{"compound": "ordered Hf₀.₇₅Zr₀.₂₅S₂", "system": "atomically thin sheet", "method": "DFT (r2SCAN)", "CBM depth below vacuum [eV]": 5.14}
{"compound": "TaW", "system": "slab model of the (100) surface, ≈8 Å thick, Ta → Nb substitution at the outermost Ta sites", "method": "AM05", "vacuum work function [eV]": 3.80}
{"compound": "Cu₂AlGaS₄", "space_group": "I4̄", "method": "PET-OMAD-S (machine-learned potential)", "mixing energy relative to CuAlS₂ and CuGaS₂ in the I4̄2d structure [meV atom⁻¹]": 1.068}
{"compound": "GaAlP2", "space_group": "P3m1", "method": "DFT-PBE", "average volume per atom [Å³ per atom]": 20.9}
{"compound": "tetragonal MoSi₂(001) slab", "system": "3.9 Å thick layer", "lab value": "MoSi2 (I4/mmm): work function = 4.73 eV", "method": "DFT-PBE", "vacuum work function [eV]": 4.39}
{"compound": "Hf₂Ti₄C₃N₃", "space_group": "P1", "system": "neutral vacant C site (site 3 of 3), 24-atom supercell, referenced to the pure elements", "method": "PET-OMat-S (machine-learned potential)", "ΔEf [eV]": 1.25}
{"compound": "KNa2AsO4", "space_group": "I-42m", "system": "(100) surface, 14.3 Å film", "method": "DFT-PBEsol", "CBM depth below vacuum [eV]": 3.03}
{"compound": "ZrTi₂N₃(010) slab", "space_group": "Immm", "system": "4.4 Å thick layer", "method": "PET-OMat-S (machine-learned potential)", "surface energy σ [J m⁻²]": 1.16}
{"compound": "Ti₂CuAl(110) slab", "space_group": "Pmmm", "system": "7.0 Å thick layer", "method": "PET-OMAD-S (machine-learned potential)", "surface energy σ [J m⁻²]": 1.79}
{"compound": "Si₃C₅", "space_group": "Cm", "system": "atomically thin sheet, 2 layers thick", "method": "DFT (LDA)", "remark": "doubtful", "ionization potential (IP) [eV]": 5.10}
{"compound": "InAlGa₂O₆", "space_group": "R3", "method": "DFT-PBEsol", "B0 [GPa]": 205}
{"compound": "In₄Al₂P₃As₃", "space_group": "Cm", "method": "DFT-PBE", "ΔHf [eV atom⁻¹]": -0.31}